Simulation summary

We ran r2SCAN meta-GGA on CaV2O6 (space group Pbcn) and found that its net magnetic moment is 0.00 μB per atom.
When Ba2ZnGe2OS6 (space group P-421m) is calculated with the study of doping limits (r2SCAN, against HSE06's band edges), the n-type doping limit below the conduction-band bottom is 0.29 eV and the p-type doping limit above the valence-band top is 0.98 eV.
When SrSmCoO4 (space group I4mm) is calculated with r2SCAN+U, the formation energy is -2.72 eV per atom.
We ran r2SCAN+U on a neutral O vacancy defect in Ti2Si2O7 (space group C2/m) and found that its change of the net moment by a vacancy is 0.00 μB.